{"formula": "polar Pca2_1 Hf0.5Zr0.5O2(001) slab between the (110) faces of two molybdenum electrodes shorted together", "case": "8-cation-plane ordered-alloy film, bcc Mo electrodes strained to the film's in-plane lattice, abrupt monodomain model, P referenced to cubic fluorite, top electrode's interfacial plane replaced by Ta", "xc": "LDA on r2SCAN+rVV10 geometries", "remark": "not checked against measurements; such voltages were far off in lab checks, mostly with the wrong sign", "built-in voltage (top electron barrier minus bottom, at zero displacement field) [V]": -0.24}
{"formula": "a shorted capacitor of wurtzite Al0.67Sc0.33N (0001) on Pt(111) and under Pd(111)", "case": "8 cation planes thick, ordered alloy with zigzag chains of the rarer cation, fcc Pt and fcc Pd strained to fit the film, abrupt single-domain model", "xc": "RPBE on r2SCAN+rVV10 geometries", "remark": "not checked against measurements; such voltages were far off in lab checks, mostly with the wrong sign", "built-in voltage (top electron barrier minus bottom, at zero displacement field) [V]": -0.05}
{"formula": "short-circuited IrO2(100)/Hf0.5Zr0.5O2(001)/IrO2(100) capacitor with a polar Pca2_1 film and O-terminated electrodes", "case": "8 cation planes thick, ordered alloy, rutile IrO2 strained to fit the film, abrupt single-domain model, polarization counted from cubic fluorite, with 1/2 O removed and 1/2 F added for each outermost cation at its top interface", "xc": "PBEsol on r2SCAN+rVV10 geometries", "remark": "not checked against measurements; an electrode reconstructed; such voltages were far off in lab checks, mostly with the wrong sign", "built-in voltage (top electron barrier minus bottom, at zero displacement field) [V]": -0.39}
{"formula": "shorted capacitor of polar (Pca21) Hf0.5Zr0.5O2 (001) on Ti-ended TiN(111) and under Nb-ended NbN(111)", "case": "8 cation planes thick, ordered alloy, rock-salt TiN and rock-salt NbN strained to fit the film, abrupt single-domain model, polarization counted from cubic fluorite", "xc": "TASK on r2SCAN+rVV10 geometries", "remark": "not checked against measurements; an electrode reconstructed; electrons in the film probably pin an interface's barrier; such voltages were far off in lab checks, mostly with the wrong sign", "built-in voltage (top electron barrier minus bottom, at zero displacement field) [V]": 0.01}
{"formula": "wurtzite Al0.67Sc0.33N(0001) capacitor with short-circuited W(110) electrodes", "case": "8 cation planes thick, ordered alloy with zigzag chains of the rarer cation, bcc W strained to fit the film, abrupt single-domain model, with 1 N added for each outermost cation at its top interface", "xc": "LDA on r2SCAN+rVV10 geometries", "remark": "not checked against measurements; an electrode reconstructed; such voltages were far off in lab checks, mostly with the wrong sign", "built-in voltage (top electron barrier minus bottom, at zero displacement field) [V]": 0.91}
{"formula": "a shorted capacitor of polar (Pca21) Hf0.5Zr0.5O2 (001) between Ti-ended TiN(111) electrodes", "case": "8 cation planes thick, ordered alloy, rock-salt TiN strained to fit the film, abrupt single-domain model, polarization counted from cubic fluorite, with 1/2 O removed for each outermost cation at its top interface", "xc": "TASK on r2SCAN+rVV10 geometries", "remark": "not checked against measurements; such voltages were far off in lab checks, mostly with the wrong sign", "built-in voltage (top electron barrier minus bottom, at zero displacement field) [V]": 0.14}
{"formula": "polar Pca2_1 Hf0.5Zr0.5O2(001) slab between the (110) faces of two tungsten electrodes shorted together", "case": "8-cation-plane ordered-alloy film, bcc W electrodes strained to the film's in-plane lattice, abrupt monodomain model, P referenced to cubic fluorite, top electrode's interfacial plane replaced by Mo", "xc": "RPBE on r2SCAN+rVV10 geometries", "remark": "not checked against measurements; such voltages were far off in lab checks, mostly with the wrong sign", "built-in voltage (top electron barrier minus bottom, at zero displacement field) [V]": -0.14}
{"formula": "short-circuited TaN(111)/Hf0.5Zr0.5O2(001)/TaN(111) capacitor with a polar Pca2_1 film and Ta-terminated electrodes", "case": "8 cation planes thick, ordered alloy, rock-salt TaN strained to fit the film, abrupt single-domain model, polarization counted from cubic fluorite, with 1/2 N added for each outermost cation at its top interface", "xc": "TASK on r2SCAN+rVV10 geometries", "remark": "not checked against measurements; an electrode reconstructed; such voltages were far off in lab checks, mostly with the wrong sign", "built-in voltage (top electron barrier minus bottom, at zero displacement field) [V]": -0.40}
{"formula": "polar Pca2_1 ZrO2(111) slab between the (0001) faces of two ruthenium electrodes shorted together", "case": "6 cation planes thick, hcp Ru strained to fit the film, abrupt single-domain model, polarization counted from cubic fluorite, with 1/2 F added for each outermost cation at its top interface", "xc": "RPBE on r2SCAN+rVV10 geometries", "remark": "not checked against measurements; rough, as the potential in the film isn't linear; such voltages were far off in lab checks, mostly with the wrong sign", "built-in voltage (top electron barrier minus bottom, at zero displacement field) [V]": -0.03}
{"formula": "a shorted capacitor of polar (Pca21) Hf0.5Zr0.5O2 (111) between Ru(0001) electrodes", "case": "6 cation planes thick, ordered alloy, hcp Ru strained to fit the film, abrupt single-domain model, polarization counted from cubic fluorite, with V in place of all the outermost cations and 1/2 O added for each outermost cation at its top interface", "xc": "RPBE on r2SCAN+rVV10 geometries", "remark": "not checked against measurements; sensitive to spin; such voltages were far off in lab checks, mostly with the wrong sign", "built-in voltage (top electron barrier minus bottom, at zero displacement field) [V]": 0.30}
{"formula": "shorted capacitor of wurtzite Al0.67Sc0.33N (0001) on Ti-ended TiN(111) and under W(110)", "case": "8 cation planes thick, ordered alloy with zigzag chains of the rarer cation, rock-salt TiN and bcc W strained to fit the film, abrupt single-domain model", "xc": "RPBE on r2SCAN+rVV10 geometries", "remark": "not checked against measurements; the bottom electrode is strained by up to 5.6%; such voltages were far off in lab checks, mostly with the wrong sign", "built-in voltage (top electron barrier minus bottom, at zero displacement field) [V]": 0.01}
{"formula": "polar Pca2_1 ZrO2(001) slab between the (110) faces of two molybdenum electrodes shorted together", "case": "8 cation planes thick, bcc Mo strained to fit the film, abrupt single-domain model, polarization counted from cubic fluorite, with 1/2 O added for each outermost cation at its top interface", "xc": "TASK on r2SCAN+rVV10 geometries", "remark": "not checked against measurements; such voltages were far off in lab checks, mostly with the wrong sign", "built-in voltage (top electron barrier minus bottom, at zero displacement field) [V]": -0.11}
{"formula": "short-circuited RuAl(110)/Hf0.5Zr0.5O2(001)/RuAl(110) capacitor with a ferroelectric Pca2_1 film", "case": "8 cation planes thick, ordered alloy, CsCl-type RuAl strained to fit the film, abrupt single-domain model, polarization counted from cubic fluorite, with 1/2 H added for each outermost cation at its top interface", "xc": "RPBE on r2SCAN+rVV10 geometries", "remark": "not checked against measurements; such voltages were far off in lab checks, mostly with the wrong sign", "built-in voltage (top electron barrier minus bottom, at zero displacement field) [V]": 0.03}
{"formula": "short-circuited Pd(001)/PbZr0.5Ti0.5O3(001)/Pd(001) capacitor with a tetragonal P4mm film", "case": "16 cation planes thick, ending in (Zr,Ti)O2 below and PbO above, ordered alloy, fcc Pd strained to fit the film, single domain", "xc": "r2SCAN+rVV10", "remark": "not checked against measurements; sensitive to the k-mesh; sensitive to spin; an interface reacted; such voltages were far off in lab checks, mostly with the wrong sign", "built-in voltage (top electron barrier minus bottom, at zero displacement field) [V]": 0.73}
{"formula": "wurtzite Al0.67Sc0.33N(0001) capacitor with short-circuited Pt(111) electrodes", "case": "8 cation planes thick, ordered alloy with zigzag chains of the rarer cation, fcc Pt strained to fit the film, abrupt single-domain model, with 1 N removed and 1 O added for each outermost cation at its top interface", "xc": "RPBE on r2SCAN+rVV10 geometries", "remark": "not checked against measurements; a band edge is near the Fermi level in r2SCAN+rVV10, so carriers may spill into the film; such voltages were far off in lab checks, mostly with the wrong sign", "built-in voltage (top electron barrier minus bottom, at zero displacement field) [V]": -0.99}
{"formula": "a shorted capacitor of wurtzite Al0.67Sc0.33N (0001) on Pt(111) and under W-ended WN(0001)", "case": "8 cation planes thick, ordered alloy with zigzag chains of the rarer cation, fcc Pt and NiAs-type WN strained to fit the film, abrupt single-domain model", "xc": "TASK on r2SCAN+rVV10 geometries", "remark": "not checked against measurements; such voltages were far off in lab checks, mostly with the wrong sign", "built-in voltage (top electron barrier minus bottom, at zero displacement field) [V]": -0.99}
{"formula": "shorted Hf0.5Zr0.5O2-based FeCAP (Pca21 phase, (111) orientation) with Pt(111) electrodes", "case": "6 cation planes thick, ordered alloy, fcc Pt strained to fit the film, abrupt single-domain model, polarization counted from cubic fluorite, with La in place of all the outermost cations and 1/2 O removed for each outermost cation at its top interface", "xc": "PBEsol on r2SCAN+rVV10 geometries", "remark": "not checked against measurements; an electrode reconstructed; such voltages were far off in lab checks, mostly with the wrong sign", "built-in voltage (top electron barrier minus bottom, at zero displacement field) [V]": 0.83}
{"formula": "short-circuited TiN(111)/HfO2(001)/TiN(111) capacitor with a polar Pca2_1 film and Ti-terminated electrodes", "case": "8 cation planes thick, rock-salt TiN strained to fit the film, abrupt single-domain model, polarization counted from cubic fluorite, with 1/2 O added for each outermost cation at its top interface", "xc": "PBEsol on r2SCAN+rVV10 geometries", "remark": "not checked against measurements; such voltages were far off in lab checks, mostly with the wrong sign", "built-in voltage (top electron barrier minus bottom, at zero displacement field) [V]": -0.21}